Calculated properties

In2Sb2S3Te3 (space group P2/m), at the lattice parameters of Bi2Sb2S3Te3; r²SCAN+D3(BJ); mean nearest-neighbour (NN) spacing 2.740 Å; average distance from the In site to its 6 nearest neighbors 2.868 Å
Ti3V2N4 (space group C2/m), at 4 GPa; DFT-PBEsol; density of states within about 0.2 eV of the Fermi energy 0.301 states/eV per atom; isotropic shear modulus μ (Hill approximation) 170.4 GPa; VRH Young's modulus 423.5 GPa; Poisson's ratio ν_H in the Hill approximation 0.243; longitudinal acoustic velocity (polycrystalline average) 9.330 km/s; speed of sound (shear waves, polycrystal) 5.437 km/s
CdZnSSe (space group R3m), under +1.12% shear between [1-100] and [0001]; DFT (r2SCAN); effective mass of electrons 0.14 m_e
Cs2Sr2PAs (space group P4mm), -1.5% biaxial strain in the (001) plane; hybrid DFT (HSE06); calculated E_gap 1.85 eV